Simulation summary

## oxygen interstitial at the coincident-site interface joining RuAl(110) to the Ti-terminated TiN(111) face, 1 solute per 1.64 nm², 13:21 surface unit cell match, twist angle 11.3°, TiN strain 1.7% and -1.2%
r2SCAN results
remark: this method missed its lab check; an idealized interface, with no sites tried inside the TiN; the conductor would break within itself first
Rice-Wang change in the work of separation per solute atom (negative if embrittling) (solute on the TiN fracture surface): -2.32 eV
change in the work of separation per area (solute on the TiN fracture surface): -0.23 J/m²

## clean Si(001)-(2×1) apart from the reaction site, reaction CH(CH3)2* → H* + C3H6(g) (β-hydride elimination; the group's β H atom goes to a surface Si atom that is two bonds from its site) at the two atoms of one dimer (Si-CH(CH3)2 and Si-H), cell cross-section 2.36 nm² parallel to the surface
r2SCAN+rVV10 results
zero-point correction to the activation barrier: -0.19 eV

## Mo (Im3̄m), Hf replacing Mo at a ⟨100⟩ dislocation of edge character, b = ⟨100⟩, line direction ⟨011⟩, slip plane (011), defect spacing of 8.9 Å along the line
r2SCAN on PBEsol geometries results
remark: this method missed its lab check in other metals
binding energy to the dislocation (positive if they attract): 0.93 eV

## α-cristobalite SiO₂(101) with 4.9 Q3 silanols (single Si-OH) per nm², reaction O-Mo(NtBu)2(NMe2)* → O-Mo(NtBu)(NMe2)(NH)* + Me2C=CH2 (alkene elimination; following O-H* + Mo(NtBu)2(NMe2)2 → O-Mo(NtBu)2(NMe2)* + HNMe2; the grafted Mo is bonded to one O of the surface), cell cross-section 1.63 nm² parallel to the surface
RPBE//r2SCAN+rVV10 results
remark: not checked against measurements; a lower path may exist
activation barrier (from an intermediate): 2.48 eV
reverse barrier (from an intermediate): 0.78 eV
overall barrier (largest rise from any state to a later one, desorption included): 2.75 eV

## AbbA-BccB-CaaC-stacked 3-layer GaS, registry given bottom first, anions in caps
optB86b-vdW results
remark: not checked against measurements
spacing between the facing atomic planes of layers 1 and 2 (from the bottom): 3.125 Å
spacing between the facing atomic planes of layers 2 and 3 (from the bottom): 3.125 Å

## EtOH adsorbed on β-Si3N4(0001) with 6.0 NH2 and 6.0 NH per nm², undissociated, 0.67 molecules/nm²
CCSD(T)-corrected RPA+rSE//r2SCAN+rVV10 results
remark: not checked against measurements
adsorption energy (negative if bound): -0.49 eV

## native oxide of tungsten, modeled as amorphous WO₃ with 4.1 OH per nm², reaction O-H* + Ru(tmm)(CO)3 → O-Ru(CO)3(tmm·H)* (Ru(tmm)(CO)3 = tricarbonyl(trimethylenemethane)ruthenium) at a full inhibitor layer of butylphosphonic acid (bound by BuPO3H2 + OH* → PC4H10O3* + H2O; 1.4 per nm²), less one molecule per cell,, cell footprint 1.46 nm²
r2SCAN+rVV10 results
remark: not checked against measurements; from a constrained structure, not a true saddle; one patch of a glass that a learned potential made
transition-state energy (relative to the separated reactants): -0.13 eV
activation barrier (from the adsorbed state): 0.62 eV
shift of the transition-state energy by the inhibitor (inhibited less uninhibited surface, each at its best site): -0.35 eV

## reaction Ti(C2H5)CpCl2* → Ti(C2H4)CpCl2* + H* on Al-terminated γ-TiAl(110)
harmonic transition-state theory on optB88-vdW//rev-vdW-DF2 results
remark: the same calculation in rev-vdW-DF2 missed its lab check on barriers; the barrier may be too low, as DFT didn't follow the whole path; the barrier may be far too high, as the path may not begin at the reactant's lowest pose
log10 of the forward rate constant in s⁻¹ (200 °C): 2.6
log10 of the forward rate constant in s⁻¹ (300 °C): 4.3
log10 of the forward rate constant in s⁻¹ (400 °C): 5.5
log10 of the backward rate constant in s⁻¹ (300 °C, per site at unit coverages): 5.5